crystal	system	method	remark	Fermi-contact hyperfine coupling a for silicon-29 [MHz]	²⁹Si anisotropic hyperfine parameter b (with A∥ = a + 2b) [MHz]
elemental silicon	substitutional S next to a single vacancy (SSi–VSi), charge +1, spin 1/2, about Cs symmetry, nucleus: Si with 3 Si at 2.34 Å, with the most spin	r2SCAN on HSE06 geometries	the isotropic part lacks core polarization	-328	-55.7